We ran r²SCAN+U shifted to the HSE06 gap on MnOF (P4<sub>1</sub>2<sub>1</sub>2) and found that its calculated onset above band gap is 0.21 eV, its onset of direct absorption at 10 per μm is 2.59 eV, its direct absorption at 589 nm is 0.00 per μm and its efficiency of an ideal solar cell 0.5 μm thick by direct absorption is 14.2 %. We ran HSE06 hybrid DFT on C<sub>8</sub>H<sub>14</sub>Br<sub>2</sub>N<sub>2</sub>O<sub>2</sub> (P2<sub>1</sub>/c) and found that its calculated least direct gap is 5.61 eV and its calculated band gap with spin-orbit coupling is 5.57 eV.